We ran ωB97X-D3(BJ) on the RuOF3 + HF abstraction channel of the gas-phase H + RuOF4 reaction and found that its length of the first reactant's ruthenium–fluorine bond undergoing reaction is 1.83 Å, its Mayer bond order of the reacting Ru-F bond in the first reactant is 0.83 and its Hirshfeld charge of Ru in the first reactant is 1.00 e. When gaseous RuOF2 is calculated with PBE0-D3(BJ) (remark: a ground state's spin is unsure), the center-to-ligand Ru-F distance is 1.841 Å, the center-to-ligand Ru-O distance is 1.595 Å, the IAO charge on the central Ru is 1.41 e and the Q_Bader(Ru), central atom is 1.77 e. We ran ωB97X-D3(BJ) on gaseous RuF2(CO)2⁻ (doublet, anion of: dicarbonyldifluororuthenium) and found that its Ru–F distance (center to ligand) is 2.002 Å, its Ru–C distance (center to ligand) is 1.839 Å, its C–Ru–C interatomic angle is 89 degrees, its narrowest C–Ru–F angle is 92 degrees, its maximum C-Ru-F angle is 178 degrees and its F–Ru–F interatomic angle is 86 degrees.